First-principles data

Q: What does DFT-r2SCAN give for Tl3CsF4 (Cm)?
A: The signed distance to the hull of all other phases (positive above) is 12 meV atom⁻¹.

Q: What does r2SCAN+U give for AlScCoO4 (Imma)?
A: The maximum magnetic moment on an individual atom is 2.52 μ_B, the volume magnetization μ_0M is 0.00 T and the min(E_non-FM) − E_FM is -6 meV per magnetic atom.